crystal & case & functional & remark & thermodynamic threshold energy at 0 K [eV] \\
\hline
gas-phase ion-pair dissociation e⁻ + CF3NF2 → NF2CF2⁺ + F⁻ + e⁻ & parent molecule: pentafluoromethylamine & PBE0-D3(BJ)//ωB97X-D3(BJ) & not checked against measurements & 10.61 \\